| Crystal | Symmetry | System | Theory | Remark | 3D migration barrier [eV] |
|---|---|---|---|---|---|
| Ba$_2$CuO$_3$ | Immm, No. 71 | O vacancy diffusion, ion charge: -2, path: the easiest that leads in all three directions | r2SCAN on a learned potential's paths | - | 2.63 |
| Tb$_4$HfAl$_{15}$ | R$\bar{3}$m, No. 166 | Al vacancy diffusion, path: the easiest that leads in all three directions | r2SCAN on a learned potential's paths | - | 0.91 |
| MgF$_2$ | I4$_1$/amd, No. 141 | F vacancy diffusion, ion charge: -1, path: the easiest that leads in all three directions | r2SCAN on a learned potential's paths | - | 0.95 |
| HfZr3O8 | P-1 | O migration by the vacancy mechanism, charge: -2, path: the easiest that leads in all three directions | r2SCAN on a learned potential's paths | - | 0.96 |
| La$_3$Si$_2$ | P4/mbm, No. 127 | interstitial La (La$_{i}$) diffusion, path: the easiest that leads in all three directions | r2SCAN on a learned potential's paths | - | 0.46 |
| C54 RuAl$_2$ | - | Al vacancy diffusion, path: the easiest that leads in all three directions | r2SCAN on a learned potential's paths | - | 0.61 |
| La2MoO6 | P21/c | La migration by the vacancy mechanism, charge: 3, path: the easiest that leads in all three directions | r2SCAN on a learned potential's paths | - | 1.70 |
| Ba5SrO6 | C2/m | O migration by the vacancy mechanism, charge: -2, path: the easiest that leads in all three directions | r2SCAN on a learned potential's paths | - | 0.99 |
| CuAu-type CuInS$_2$ | - | Cu vacancy diffusion, ion charge: 1, path: the easiest that leads in all three directions | r2SCAN on a learned potential's paths | - | 1.39 |
| Ba$_2$Nb$_2$O$_7$ | Cmc2$_1$, No. 36 | Ba vacancy diffusion, ion charge: 2, path: the easiest that leads in all three directions | r2SCAN on a learned potential's paths | - | 3.24 |
| cubic BaSnO3 | Pm-3m | Ba migration by the interstitial mechanism, charge: 2, path: the easiest that leads in all three directions | r2SCAN on a learned potential's paths | - | 1.77 |
| Ag$_2$GeS$_3$ | Cmc2$_1$, No. 36 | Ag vacancy diffusion, ion charge: 1, path: the easiest that leads in all three directions | r2SCAN on a learned potential's paths | - | 0.39 |
| stannite-type Cu$_2$HgGeS$_4$ | - | interstitial Cu (Cu$_{i}$) diffusion, ion charge: 1, path: the easiest that leads in all three directions | r2SCAN on a learned potential's paths | - | 0.47 |
| Bi$_2$SeS$_2$ | Immm, No. 71 | Bi vacancy diffusion, ion charge: 3, path: the easiest that leads in all three directions | r2SCAN+rVV10 on a learned potential's paths | - | 0.98 |
| B2 RuAl | Pm-3m | Al migration by the interstitial mechanism, path: the easiest that leads in all three directions | r2SCAN on a learned potential's paths | - | 0.55 |
| Ba$_2$Bi$_3$ | Immm, No. 71 | Bi vacancy diffusion, path: the easiest that leads in all three directions | r2SCAN+rVV10 on a learned potential's paths | - | 1.91 |
| MgZn$_7$O$_8$ | P3m1, No. 156 | interstitial Mg (Mg$_{i}$) diffusion, ion charge: 2, path: the easiest that leads in all three directions | r2SCAN on a learned potential's paths | - | 1.29 |
| shandite Rh$_3$Sn$_2$S$_2$ | R$\bar{3}$m, No. 166 | interstitial S (S$_{i}$) diffusion, path: the easiest that leads in all three directions | r2SCAN on a learned potential's paths | - | 0.92 |
| L10 MnPt | - | Mn vacancy diffusion, path: the easiest that leads in all three directions | r2SCAN on a learned potential's paths | - | 3.63 |
| MgPd$_5$P | P4/mmm, No. 123 | interstitial Mg (Mg$_{i}$) diffusion, path: the easiest that leads in all three directions | r2SCAN on a learned potential's paths | - | 2.81 |
| La$_3$YO$_6$ | R$\bar{3}$, No. 148 | interstitial O (O$_{i}$) diffusion, ion charge: -2, path: the easiest that leads in all three directions | r2SCAN on a learned potential's paths | - | 1.12 |
| In3GaO6 | R-3 | O migration by the vacancy mechanism, charge: -2, path: the easiest that leads in all three directions | r2SCAN on a learned potential's paths | The barrier in all three directions came out 0.08 eV below that of the easiest path, which can't be so. The two calculations differ in their size corrections or in the hops that they took to DFT, and both are that unsure | 0.81 |
| omega-Zr | P6/mmm | Zr migration by the vacancy mechanism, path: the easiest that leads in all three directions | r2SCAN on a learned potential's paths | - | 0.36 |
| RbLiMo3O10 | Pnma | Li migration by the interstitial mechanism, charge: 1, path: the easiest that leads in all three directions | r2SCAN on a learned potential's paths | - | 0.92 |
| B27 FeB | - | B vacancy diffusion, path: the easiest that leads in all three directions | r2SCAN on a learned potential's paths | - | 2.53 |
| La$_5$Ge$_6$ | Cmmm, No. 65 | Ge vacancy diffusion, path: the easiest that leads in all three directions | r2SCAN on a learned potential's paths | - | 3.57 |
| Ru7IrO16 | Immm | O migration by the vacancy mechanism, path: the easiest that leads in all three directions | r2SCAN on a learned potential's paths | - | 1.75 |
| H-type La$_2$Si$_2$O$_7$ | - | La vacancy diffusion, ion charge: 3, path: the easiest that leads in all three directions | r2SCAN on a learned potential's paths | - | 3.52 |
| wurtzite InN | P6$_3$mc, No. 186 | N vacancy diffusion, ion charge: -3, path: the easiest that leads in all three directions | r2SCAN on a learned potential's paths | - | 2.27 |
| Zr$_6$PtSe$_2$ | P$\bar{6}$2m, No. 189 | Se vacancy diffusion, path: the easiest that leads in all three directions | r2SCAN on a learned potential's paths | - | 3.04 |
| AlB2-type ZrB$_2$ | - | interstitial B (B$_{i}$) diffusion, path: the easiest that leads in all three directions | r2SCAN on a learned potential's paths | - | 1.41 |